Computed values

PdNb(100) (C2/m), 9.1 Å slab
functional: MS1
remark: doubtful: it includes the strain energy of another functional's geometry
surface energy σ: 2.0 J/m²

Ag4Mg2Sr, (100)-oriented slab, ≈11-Å-thick layer with the outermost Ag substituted by Au, indices in the ordered crystal's lattice basis
functional: DFT-LDA
remark: doubtful
DOS within ~0.2 eV of EF: 0.440 states/eV per atom

Ga6PtSr (P4/mmm)
functional: HISS
DOS within ~0.4 eV of EF: 0.227 states/eV per atom

PtEuGe3 (I4mm)
functional: GGA-PBEsol
remark: doubtful
DOS within ~0.2 eV of EF: 0.648 states/eV per atom
spin polarisation of the electronic states near the Fermi level: 48.14 %

ordered Sr1.25Ca0.75Si (Pm), La dopant on a Sr site (site 3 of 5), 1/10 substitution
functional: r²SCAN
length of lattice vector a: 8.052 angstrom
b: 4.958 angstrom
cell parameter along the c axis: 9.259 angstrom
mean dopant–neighbour distance over the 11 closest atoms: 3.585 angstrom
volume change per atom: -0.775 %

Al2ScYO6 (Pmn2_1)
functional: rMS-RPBEl
remark: doubtful: it includes the strain energy of another functional's geometry
ΔH_mix relative to ScAlO3 (Pnma) and YAlO3 (Pnma): 11.63 meV atom⁻¹

SnAg4Au(110) (Amm2), 7.7 Å slab
functional: BEEF-vdW
remark: doubtful: the cells may differ in a second way, such as a distortion that only some of them made, so their differences needn't come from the stated change
DOS within ~0.2 eV of EF: 0.345 states/eV per atom

CdIn2GeN4 (I-42m), neutral Ge vacancy, 32-atom cell, from the pure elements
functional: DFT-LDA
remark: doubtful: it includes the strain energy of another functional's geometry
formation enthalpy: 9.5 eV

LaY3Sb3Bi (Immm)
functional: HSE
calculated energy gap: 0.0 eV

WMoTa2Si2C6 (Cm)
functional: r²SCAN+D3(BJ)-ATM
volume: 12 Å^3/atom

ZnCu2RuSc4 (R-3m), neutral antisite Cu on the Ru sublattice, 32-atom supercell, elemental reference states
functional: DFT-LDA
remark: doubtful: it includes the strain energy of another functional's geometry
formation enthalpy: 0.9 eV

Sr2NF, (001) film, about 13 Å thick, with Br for the outermost F
functional: GGA-PBEsol
calculated smallest valence-to-conduction band gap at the same k-point: 1.106 eV

FePd5, (010) film, about 11 Å thick, with Pt for the outermost Pd
functional: PBEsol+DMFT
highest long-lived on-site d-electron moment in the paramagnetic (PM) phase: 2.961 μB
largest unscreened (instantaneous) d-shell local moment: 3.085 μB

InAuMgCa (C2/m)
functional: r²SCAN
shortest nearest-neighbor distance: 2.717 angstrom

Cd7S6Se (R3m), neutral interstitial H, 42-atom simulation cell
functional: HSE
calculated electronic gap between occupied and empty levels: 0.000 eV

BiHfMg (I4/mmm)
functional: r²SCAN
length of lattice vector a: 4.394 angstrom
cell parameter along the c axis: 15.02 angstrom

TaNbC (P3m1), V substituting for Nb, 11.1% V
functional: HSE
DOS within ~0.4 eV of EF: 0.199 states/eV per atom

TiHfSr2O6 (C2/m), In dopant on a Ti site, 1/4 substitution
functional: r²SCAN
length of lattice vector a: 9.866 angstrom
b: 5.691 angstrom
cell parameter along the c axis: 5.701 angstrom
mean dopant–neighbour distance over the 6 closest atoms: 2.106 angstrom
volume change per atom: 2.201 %

Ta2MoCo (P4/mmm)
functional: EAM (force field)
remark: without LO-TO splitting
highest optical phonon frequency at Γ: 211 cm^-1

Zn2TiO4 (P4322), Ga substituting for Ti, 1 in 4
functional: DSH
maximum local spin moment: 0.205 μB

Mo4Se2STe5 (Cm)
functional: rev-vdW-DF2
volume: 23 Å^3/atom

U2SbAsSe2(010) (P2_1/m), 4.0 Å slab
functional: DFT-LDA
remark: doubtful: it includes the strain energy of another functional's geometry
surface energy σ: 1.0 J/m²

In2Ga2PSb3 (P3m1), neutral In-on-Ga antisite (next to 1 P and 3 Sb), 32-atom cell
functional: HSE
calculated electronic gap between occupied and empty levels: 0.085 eV

SnIrU (P-62m)
functional: GGA-PBEsol
DOS within ~0.2 eV of EF: 1.817 states/eV per atom
spin polarisation of the electronic states near the Fermi level: 88.25 %
maximum local spin moment: 1.866 μB

ordered Mn3Ge0.5Si0.5 (Pm-3)
functional: HISS
remark: doubtful: the result may owe much to the strain of another method's geometry
DOS within ~0.4 eV of EF: 0.337 states/eV per atom
spin polarisation of the electronic states near the Fermi level: -57.05 %
maximum local spin moment: 3.726 μB

Hg2Ag4Ge2Te3SSe4 (P1)
functional: PET-OMat-S+D3(BJ) (machine-learned potential)
volume: 27 Å^3/atom

Mg3Zn3S4Se2 (Cm), neutral Mg-on-Se antisite (next to 1 Mg and 3 Zn), 36-atom cell, from the pure elements
functional: GGA-PBEsol
formation enthalpy: 4.1 eV

Al2NbTi (P4/mmm), Hf dopant on a Nb site, 1/8 substitution
functional: GGA-PBEsol
DOS within ~0.4 eV of EF: 0.644 states/eV per atom

GaAl3Au4Zr4 (P-43m)
functional: r²SCAN+D3(BJ)-ATM
volume: 21 Å^3/atom

CoMn2Ge (F-43m), Bi dopant on a Co site, 1/8 substitution
functional: PBEsol+DMFT
highest long-lived on-site d-electron moment in the paramagnetic (PM) phase: 3.462 μB
largest unscreened (instantaneous) d-shell local moment: 3.632 μB

Pd2CuSn (P4/mmm), neutral Sn-on-Cu antisite, 32-atom cell, from the pure elements
functional: r²SCAN
formation enthalpy: 1.1 eV

TiGa2F8 (C2/m), (010) surface, 10.3 Å film
functional: HSE
calculated smallest valence-to-conduction band gap at the same k-point: 2.414 eV